Calculated properties

crystal & system & method & remark & result \\
\hline
zincite (zinc oxide) & defect pair of nitrogen incorporated on the oxygen sublattice and nitrogen incorporated on the oxygen sublattice, charge +1, spin 1/2, about C1 symmetry, nucleus: Zn with 3 O at 1.92 to 1.93 Å and 1 N at 2.16 Å, 2.16 Å from the atom with the most spin & PBEsol on HSE06 geometries & this charge is never the stable one & quadrupole coupling eQVzz/h of ⁶⁷Zn 43.4 MHz; net spin on the atom (in its Voronoi cell) 0.020 electrons \\
the aqueous cleavage of the Si-O bond of Si(CH3)3-OSi(OH)3 (a cluster model of a silylated oxide or low-k film) by H2F3⁻ & 3 further explicit waters, etchant at 1 mol/L, direct path with no adduct & ωB97M-V/SMD//B3LYP-D4 & this method missed its lab check & electronic energy of the reactant complex relative to the separated reactants -59.4 kJ/mol; electronic energy of the transition state relative to the separated reactants (Si-F forms, Si-O breaks and 2 H transfers) 7.5 kJ/mol; electronic energy of the product complex relative to the separated reactants -63.8 kJ/mol \\